DFT results

We ran r²SCAN on LiAgGe2Cl6 (Pa-3) (window: 120 400) (remark: with a line 67% as strong at 162 cm⁻¹) and found that its dominant Raman peak position (120–400 cm⁻¹ window) is 358 cm^-1.

When Hg2SO4 (P2/c) is calculated with r2SCAN+rVV10 (remark: with a line 73% as strong at 189 cm⁻¹), the dominant Raman peak position (120–400 cm⁻¹ window) is 148 cm^-1.

When CsAl2I6F (Pa-3, cubic) (window: 120 400) is calculated with r²SCAN, the dominant Raman peak position (120–400 cm⁻¹ window) is 147 cm^-1, the Raman scattering efficiency of the strongest peak in the 120–400 cm⁻¹ range is 221.9 10⁻⁹ per cm and steradian, the total Raman efficiency S_tot in the 120–400 cm⁻¹ window without LO lines is 239.8 10⁻⁹ per cm and steradian, the peak area of the strongest Raman mode in the 120–400 cm⁻¹ region normalized to the area of the entire spectrum is 35 % and the highest zone-centre vibrational wavenumber excluding the longitudinal-optical (LO) shift is 613 cm^-1.

We ran r2SCAN+rVV10 on ReO3F (P2/c) (remark: with a line 86% as strong at 185 cm⁻¹) and found that its dominant Raman peak position (120–400 cm⁻¹ window) is 239 cm^-1.

We ran r²SCAN on NaAuSn2Cl6 (Pa-3, cubic) (window: 120 400) and found that its dominant Raman peak position (120–400 cm⁻¹ window) is 334 cm^-1, its Raman scattering efficiency of the strongest peak in the 120–400 cm⁻¹ range is 455.7 10⁻⁹ per cm and steradian, its total Raman efficiency S_tot in the 120–400 cm⁻¹ window without LO lines is 1008.3 10⁻⁹ per cm and steradian, its peak area of the strongest Raman mode in the 120–400 cm⁻¹ region normalized to the area of the entire spectrum is 22 % and its highest zone-centre vibrational wavenumber excluding the longitudinal-optical (LO) shift is 342 cm^-1.

When OsN3F2 (P-1, triclinic) is calculated with r2SCAN+rVV10 (remark: with a line 89% as strong at 137 cm⁻¹), the dominant Raman peak position (120–400 cm⁻¹ window) is 163 cm^-1.

When LaY3O6 (Ia-3, cubic) (window: 120 400) is calculated with r²SCAN, the dominant Raman peak position (120–400 cm⁻¹ window) is 360 cm^-1, the Raman scattering efficiency of the strongest peak in the 120–400 cm⁻¹ range is 172.9 10⁻⁹ per cm and steradian, the total Raman efficiency S_tot in the 120–400 cm⁻¹ window without LO lines is 217.0 10⁻⁹ per cm and steradian, the peak area of the strongest Raman mode in the 120–400 cm⁻¹ region normalized to the area of the entire spectrum is 64 % and the highest zone-centre vibrational wavenumber excluding the longitudinal-optical (LO) shift is 572 cm^-1.

We ran r²SCAN on RbNbO3 (R3m, rhombohedral) (remark: with a line 73% as strong at 317 cm⁻¹) and found that its dominant Raman peak position (120–400 cm⁻¹ window) is 294 cm^-1.

We ran r2SCAN+rVV10 on Zr(SeO3)2 (Pa-3, cubic) (window: 120 400) (remark: with a line 77% as strong at 279 cm⁻¹) and found that its dominant Raman peak position (120–400 cm⁻¹ window) is 143 cm^-1.

We ran r²SCAN on LiAuGe2Cl6 (R-3, rhombohedral) (remark: with a line 80% as strong at 126 cm⁻¹) and found that its dominant Raman peak position (120–400 cm⁻¹ window) is 217 cm^-1.